Compound; Case; Functional; Remark; Interatomic distance R(Ni-Si) of the newly created bond in the first product [Å]; Mayer bond order of the new Ni-Si bond in the first product; First product's Hirshfeld charge on nickel [e]
the gas-phase silylation Ni(dmap)2 + SiH2Cl2 → Ni(SiHCl2)(dmap) + Hdmap; Hdmap: 1-dimethylamino-2-propanol, dmap: 1-dimethylamino-2-propoxide; ωB97X-D3(BJ); a ground state's spin is unsure; 2.36; 0.90; 0.27